Simulation summary

Compound, Space group, Case, Method, Remark, Energy of substitution [eV]
RhTa, "Pmma, no. 51", "W-on-Ta substitution (WTa) (site 1 of 2), 1 of 12 replaced", r2SCAN+SOC, doubtful: it includes the strain energy of another functional's geometry, 0.72
Sc3Te4, "Cmmm, no. 65", "Cl-on-Te substitution (ClTe) (5-fold site), 1 of 16 replaced", r2SCAN+SOC, doubtful: it includes the strain energy of another functional's geometry, -0.15
W3S4Te2, "Cm, no. 8", "Bi-on-Te substitution (BiTe) (site 1 of 2), 1 of 6 replaced", vdW-DF, doubtful: it includes the strain energy of another functional's geometry, 1.41
Au11PtSr, "P-1, no. 2", "Pd-on-Au substitution (PdAu) (next to 11 Au, 1 Pt and 1 Sr), 1 of 22 replaced", DFT-r2SCAN, -, -0.08
Ni3Mg2O8, "C2/m, no. 12", "Cl-on-O substitution (ClO) (next to 1 Mg and 2 Ni), 1 of 16 replaced", r2SCAN+rVV10, -, 1.26
In2Ga3AlAs6, P2, "Sn substituting for Ga (site 1 of 2), 1 in 6", r2SCAN+D3(BJ), doubtful: it includes the strain energy of another functional's geometry, 1.42
Cu3AsS4, "I-42m, no. 121", "Al-on-Cu substitution (AlCu) (site 1 of 2), 1 of 12 replaced", DFT-PBEsol, -, -1.09
PdTe2, P-3m1, "Au substituting for Pd, 1 in 9", r2SCAN+SOC, -, 0.89
MgLa2Al7, P-4m2, "Ga substituting for Al (site 1 of 5), 1 in 28", SOGGA, -, -0.23
La2PdO2, I4/mmm, "Sr substituting for La, 1 in 10", optB88-vdW, doubtful: it includes the strain energy of another functional's geometry, 1.46
MoWTaP3, "P-6m2, no. 187", "Nb-on-Ta substitution (NbTa) (site 1 of 2), 1 of 6 replaced", DFT-HSE06, -, -0.26
Ni2IrLa, "R3m, no. 160", "Mn-on-Ir substitution (MnIr), 1 of 8 replaced", DFT-PBEsol, -, 0.96
Sr2SnSe4, Ama2, "Cl substituting for Se (4-fold site), 1 in 16", PET-OMat-S (machine-learned potential), -, -0.90
YPdZnGe2, I-4m2, "Al substituting for Ge, 1 in 10", DFT-r2SCAN, -, -0.21
Au2Nb3, "I4/mmm, no. 139", "Ag-on-Au substitution (AgAu), 1 of 10 replaced", rev-vdW-DF2, doubtful: it includes the strain energy of another functional's geometry, 0.64
Sn2Pb2MgS5, "R3m, no. 160", "Se-on-S substitution (SeS) (site 3 of 5), 1 of 15 replaced", DFT-HSE06, doubtful: it includes the strain energy of another functional's geometry, 0.04